First-principles data

| crystal | system | functional | remark | result |
|---|---|---|---|---|
| an extra Rh atom in amorphous Ti42Si8N50 | relaxed from the largest voids, mean over sites | PBEsol on r2SCAN geometries | the same calculation in r2SCAN missed its lab check; a learned potential made the glass; single hops understate the barrier to diffusion | barrier of the easiest single hop 0.94 eV; solution energy at the easiest hop's saddle (against bulk Rh) 1.12 eV |
| added Cu atom in a-Ti37Al27C36 | relaxed from the largest voids, mean over sites | PBEsol on r2SCAN geometries | the same calculation in r2SCAN missed its lab check; a learned potential made the glass; other atoms move most in some hops; single hops understate the barrier to diffusion | barrier of the easiest single hop 1.08 eV; solution energy at the easiest hop's saddle (against bulk Cu) 0.81 eV |
| added Pd atom in a-Ta4N5 | relaxed from the largest voids, mean over sites | PBEsol on r2SCAN geometries | the same calculation in r2SCAN missed its lab check; a learned potential made the glass; other atoms move most in some hops; the glass settled further at some sites; single hops understate the barrier to diffusion | barrier of the easiest single hop 1.41 eV; solution energy at the easiest hop's saddle (against bulk Pd) 1.76 eV |
| added Mo atom in a-Ti37Al27C36 | relaxed from the largest voids, mean over sites | RPBE on r2SCAN geometries | the same calculation in r2SCAN missed its lab check; a learned potential made the glass; single hops understate the barrier to diffusion | barrier of the easiest single hop 1.50 eV; solution energy at the easiest hop's saddle (against bulk Mo) 1.80 eV |
| an extra Ta atom in amorphous Ti42Si8N50 | relaxed from the largest voids, mean over sites | r2SCAN meta-GGA | this method missed its lab check; a learned potential made the glass; single hops understate the barrier to diffusion | barrier of the easiest single hop 1.91 eV; solution energy at the easiest hop's saddle (against bulk Ta) 1.73 eV |
| an extra Ge atom in amorphous TaN | relaxed from the largest voids, mean over sites | RPBE on r2SCAN geometries | the same calculation in r2SCAN missed its lab check; a learned potential made the glass; the glass settled further at some sites; some hops don't start from their lowest state; single hops understate the barrier to diffusion | barrier of the easiest single hop 2.53 eV; solution energy at the easiest hop's saddle (against bulk Ge) 3.94 eV |
| added Al atom in a-TiN | relaxed from the largest voids, mean over sites | RPBE on r2SCAN geometries | the same calculation in r2SCAN missed its lab check; a learned potential made the glass; the glass settled further at some sites; other atoms move most in some hops; some hops don't start from their lowest state; single hops understate the barrier to diffusion | barrier of the easiest single hop 1.45 eV; solution energy at the easiest hop's saddle (against bulk Al) 2.10 eV |
| added B atom in a-Ti37Al27C36 | relaxed from the largest voids, mean over sites | RPBE on r2SCAN geometries | the same calculation in r2SCAN missed its lab check; a learned potential made the glass; the glass settled further at some sites; single hops understate the barrier to diffusion | barrier of the easiest single hop 1.09 eV; solution energy at the easiest hop's saddle (against bulk B) 1.15 eV |
| added Si atom in a-W2N | relaxed from the largest voids, mean over sites | PBEsol on r2SCAN geometries | the same calculation in r2SCAN missed its lab check; a learned potential made the glass; the glass settled further at some sites; single hops understate the barrier to diffusion | barrier of the easiest single hop 1.19 eV; solution energy at the easiest hop's saddle (against bulk Si) 1.14 eV |
| an extra Rh atom in amorphous Ni55W45 | relaxed from the largest voids, mean over sites | PBEsol on r2SCAN geometries | the same calculation in r2SCAN missed its lab check; a learned potential made the glass; other atoms move most in some hops; some hops don't start from their lowest state; single hops understate the barrier to diffusion | barrier of the easiest single hop 2.15 eV |
| added Ir atom in a-Ta50N32O18 | relaxed from the largest voids, mean over sites | r2SCAN meta-GGA | this method missed its lab check; a learned potential made the glass; the glass settled further at some sites; single hops understate the barrier to diffusion | barrier of the easiest single hop 1.76 eV; solution energy at the easiest hop's saddle (against bulk Ir) 2.41 eV |
| added La atom in a-W2N | relaxed from the largest voids, mean over sites | PBEsol on r2SCAN geometries | the same calculation in r2SCAN missed its lab check; a learned potential made the glass; other atoms move most in some hops; single hops understate the barrier to diffusion | barrier of the easiest single hop 3.35 eV; solution energy at the easiest hop's saddle (against bulk La) 1.77 eV |
| added Bi atom in a-W2N | relaxed from the largest voids, mean over sites | r2SCAN meta-GGA | this method missed its lab check; a learned potential made the glass; some hops end in hardly any well; some hops don't start from their lowest state; single hops understate the barrier to diffusion | barrier of the easiest single hop 3.24 eV; solution energy at the easiest hop's saddle (against bulk Bi) 5.31 eV |
| added In atom in a-Ti37Al27C36 | relaxed from the largest voids, mean over sites | RPBE on r2SCAN geometries | the same calculation in r2SCAN missed its lab check; a learned potential made the glass; other atoms move most in some hops; single hops understate the barrier to diffusion | barrier of the easiest single hop 1.18 eV; solution energy at the easiest hop's saddle (against bulk In) 2.51 eV |